Computed values

## ordered Rb0.5Li0.5Au [P4/mmm, tetragonal]
PBE+D3(BJ) results
remark: doubtful
⟨vF⟩: 6.206 10⁵ m/s